Task: estimate the r2SCAN+rVV10 result for triclinic AlF12O6RhScTa3 (P-1, #2).
Answer: mean atomic volume 15.2 Å³ per atom